DFT results

compound  symmetry  system  method  remark  result
BaHSCl  P63mc  -  DFT (PBEsol)  -  lowest zone-center optical phonon frequency (negative if imaginary) 43.59 cm⁻¹; average electronic part of the relative permittivity 3.496; mean long-wavelength refractive index 1.870; Δn (ne − no) -0.074
MnAlGe (manganese aluminum germanide)  I4mm  using the MnAlSi cell parameters  HISS  -  lowest zone-center optical phonon frequency (negative if imaginary) 261.7 cm⁻¹
Li3F2Cl  P-3m1  -  DFT (PBEsol)  -  lowest zone-center optical phonon frequency (negative if imaginary) 109.1 cm⁻¹; average electronic part of the relative permittivity 2.550; mean long-wavelength refractive index 1.597; Δn (ne − no) -0.056
Al2ZrTi  P4mm  -  hybrid DFT (HSE06)  -  lowest zone-center optical phonon frequency (negative if imaginary) 133.7 cm⁻¹
Ti2Ru3  I4/mmm  -  DFT (PBEsol)  -  lowest zone-center optical phonon frequency (negative if imaginary) 82.75 cm⁻¹
CaPdAl6  P4/mmm  biaxially strained by -1.6% in the (001) plane  HISS  -  lowest zone-center optical phonon frequency (negative if imaginary) 112.3 cm⁻¹
ScSbCo2O6  R3  -  PET-OMat-S (machine-learned potential)  not the ground state  lowest zone-center optical phonon frequency (negative if imaginary) 135.4 cm⁻¹
Ti4Pt4Sn3Si  Pmm2  -  DFT (PBEsol)  -  lowest zone-center optical phonon frequency (negative if imaginary) 75.77 cm⁻¹
In2Ga3As4Bi  I-4m2  -  DFT (PBEsol)  metallic, and in good metals electrons carry most of the heat; the lattice part leaves out scattering by electrons, so may be too high  lowest zone-center optical phonon frequency (negative if imaginary) 14.01 cm⁻¹; average κL at 300 K 2.790 W/m-K; κL (⊥ c, 300 K) 3.626 W/m-K; directionally averaged lattice thermal conductivity at 300 K without isotope scattering 2.814 W/m-K
NbRu2  Fd-3m  -  DFT (PBEsol)  -  lowest zone-center optical phonon frequency (negative if imaginary) -120.5 cm⁻¹
Sr2NbO4  I4/mmm  at 10 GPa  DFT (r2SCAN)  -  lowest zone-center optical phonon frequency (negative if imaginary) 115.1 cm⁻¹
Al2In2N2PAs  Pmm2  -  DFT (PBEsol)  -  lowest zone-center optical phonon frequency (negative if imaginary) 85.14 cm⁻¹
YCu5Te  P4/mmm  -  DFT (PBEsol)  -  lowest zone-center optical phonon frequency (negative if imaginary) -40.01 cm⁻¹
NiW3B4  Cm  -  DFT (r2SCAN)  -  lowest zone-center optical phonon frequency (negative if imaginary) 90.73 cm⁻¹
TlGeSbCl6  P312  using the TlGeSbBr6 cell parameters  DFT (r2SCAN)  -  lowest zone-center optical phonon frequency (negative if imaginary) -142.2 cm⁻¹; average electronic part of the relative permittivity 3.507; mean long-wavelength refractive index 1.873
SrCu2Sn2  C2/m  uniaxial [001] strain of +1%  DFT (PBEsol)  -  lowest zone-center optical phonon frequency (negative if imaginary) 95.06 cm⁻¹
CAsO3  R-3m  -  r²SCAN+D3(BJ)  -  lowest zone-center optical phonon frequency (negative if imaginary) -290.0 cm⁻¹
Mo2NiRh  Cmmm  -  DFT (PBEsol)  -  lowest zone-center optical phonon frequency (negative if imaginary) 90.16 cm⁻¹; EPC constant λ 0.542; conduction-electron mean free path at 300 K 5.840 nm
MgYAu2Cd2  P-3m1  +1.5% equibiaxial strain in (0001), other strain components zero  HSE12  -  lowest zone-center optical phonon frequency (negative if imaginary) 46.68 cm⁻¹
Sr2MgSe3  Immm  -  DFT (PBEsol)  -  lowest zone-center optical phonon frequency (negative if imaginary) -84.43 cm⁻¹; average electronic part of the relative permittivity 5.952; strong-absorption edge at α = 10 × 10⁴ cm⁻¹ 3.042 eV; optical reflectivity at a wavelength of 589 nm 23.43 %; 589 nm refractive index 2.876; extinction coefficient κ (λ = 589 nm) 0.013
PtAu5  Cmmm  biaxially strained by -3.6% in the (100) plane  SevenNet-l3i5 (machine-learned potential)  -  lowest zone-center optical phonon frequency (negative if imaginary) 41.08 cm⁻¹
Ir2Si  P-62m  -  PET-OMat-S (machine-learned potential)  -  lowest zone-center optical phonon frequency (negative if imaginary) 22.33 cm⁻¹
LiTiRhPb  F-43m  -  AM05  -  lowest zone-center optical phonon frequency (negative if imaginary) 165.4 cm⁻¹
B3PAsSb  Cm  -  DFT (r2SCAN)  -  lowest zone-center optical phonon frequency (negative if imaginary) 155.8 cm⁻¹; average κL at 300 K 150.7 W/m-K; directionally averaged lattice thermal conductivity at 300 K without isotope scattering 174.8 W/m-K
RbMgAuS2  Cmme  -  SOGGA  -  lowest zone-center optical phonon frequency (negative if imaginary) 20.63 cm⁻¹; average electronic part of the relative permittivity 5.027; mean long-wavelength refractive index 2.242
Zn6S5Te  Cm  +2% uniaxial strain along [010]  DFT (PBEsol)  -  lowest zone-center optical phonon frequency (negative if imaginary) 46.18 cm⁻¹
MgZn3S2Te2  Amm2  -  DFT (r2SCAN)  -  lowest zone-center optical phonon frequency (negative if imaginary) 47.26 cm⁻¹
Ti2WIn  P4/mmm  -  DFT (r2SCAN)  -  lowest zone-center optical phonon frequency (negative if imaginary) 122.1 cm⁻¹
Ir2PtNi  I-4m2  on the lattice of Ir2CoNi  DFT (PBEsol)  -  lowest zone-center optical phonon frequency (negative if imaginary) 166.3 cm⁻¹
Sc5InGaN7  R3m  -  PET-OMat-S+D3(BJ) (machine-learned potential)  -  lowest zone-center optical phonon frequency (negative if imaginary) 71.46 cm⁻¹; average κL at 300 K 8.490 W/m-K; κL (⊥ c, 300 K) 10.38 W/m-K; c-axis phonon thermal conductivity κph at T = 300 K 4.702 W/m-K; directionally averaged lattice thermal conductivity at 300 K without isotope scattering 8.510 W/m-K
Ca4Ga6O13  I-43m  -  HSE12s  -  lowest zone-center optical phonon frequency (negative if imaginary) 65.39 cm⁻¹
CdMg3S2Te2  Pm  biaxially strained by +1.5% in the (001) plane  DFT (PBEsol)  -  lowest zone-center optical phonon frequency (negative if imaginary) 39.03 cm⁻¹